DFT results

Ga<sub>3</sub>Ir<sub>4</sub>As<sub>3</sub>Se<sub>6</sub> [R3, #146], no spin
functional: r2SCAN+rVV10
calculated band gap: 0.16 eV

CdGaAsSe [R3m, #160]
functional: r2SCAN+rVV10
K<sub>0</sub>: 63 GPa

RbHf<sub>6</sub>(CN<sub>2</sub>)<sub>2</sub>F<sub>21</sub> [Fmm2, #42]
functional: r2SCANh
V/N: 17.6 Å³/atom

intermetallic Rb<sub>3</sub>Ag [C2/m, #12], spin-orbit: if heavy
functional: DFT (r2SCAN)
logarithmic moment ω<sub>log</sub> of the Eliashberg spectral function at the r2SCAN level, after any spin-orbit correction: 3.5 meV
twice the first moment of the Eliashberg function α²F(ω): 5 meV²